First-principles data

## YNiS3 [Pnma]
PBEsol+DMFT results
highest long-lived on-site d-electron moment in the paramagnetic (PM) phase: 0.116 μ_B
largest instantaneous d-electron local moment: 1.012 μ_B
mass enhancement factor: 1.174